DFT results

WCl₅ adsorbed at the bare (100) face of cubic TaN, distorted, molecular adsorbate, areal density 0.65 nm⁻² | r2SCAN+rVV10 (remark: the program warned about an electronic state; the thin slab distorts; the surface is metastable, as it has a lower form) | shortest interfacial W-Ta bond, adsorbate W to substrate Ta 2.70 Å | shortest interfacial Cl-Ta bond, adsorbate Cl to substrate Ta 2.41 Å | shortest interfacial W-N bond, adsorbate W to substrate N 2.18 Å | maximum adsorption-induced W–Cl bond length change 0.283 Å